V₄Rh₄Co(001) slab (I4/mmm), 3.6 Å slab
functional: HISS
remark: doubtful: it includes the strain energy of another functional's geometry
specific surface energy: 2.68 J/m^2

RuB(101̄0) slab (P6₃/mmc), 12.3 Å slab
functional: SG4
remark: doubtful: it includes the strain energy of another functional's geometry
specific surface energy: 2.51 J/m^2

Nb₂CuSi₂(100) slab (Immm), 12.8 Å slab
functional: r2SCAN meta-GGA
specific surface energy: 2.48 J/m^2

ScAlGe(100) slab (P4/nmm), 3.9 Å slab
functional: r2SCAN meta-GGA
specific surface energy: 1.27 J/m^2

Y₂Pt₂In(100) slab (P4/mbm), 15.4 Å slab
functional: HSE06 hybrid DFT
remark: doubtful: it includes the strain energy of another functional's geometry
specific surface energy: 1.44 J/m^2

Nb₂Pt₃(001) slab (Immm), 7.1 Å slab
functional: DFT (PBEsol)
specific surface energy: 2.79 J/m^2

Au₂CuIn(100) slab (I4/mmm), 6.3 Å slab
functional: BEEF-vdW
remark: doubtful: it includes the strain energy of another functional's geometry
specific surface energy: 0.67 J/m^2

ZrGa₂Al₃(001) slab (C2/c), 11.7 Å slab
functional: PET-MAD-S 1.6 (machine-learned potential)
specific surface energy: 0.96 J/m^2

WMoRu₆(101̄1) slab (P3̄m1), 8.3 Å slab
functional: r2SCAN meta-GGA
specific surface energy: 3.04 J/m^2

Ti3RhZn2 (P4mm), (110) surface, 6.6 Å film
functional: BLYP
remark: doubtful: it includes the strain energy of another functional's geometry
specific surface energy: 1.51 J/m^2

Nb₂IrAl₃(101̄0) slab (P6₃/mmc), 4.5 Å slab
functional: HSE06 hybrid DFT
remark: doubtful: it includes the strain energy of another functional's geometry
specific surface energy: 2.08 J/m^2

CoCu2Al3 (P3m1), (11-20) surface, 8.2 Å film
functional: DFT (PBEsol)
specific surface energy: 1.59 J/m^2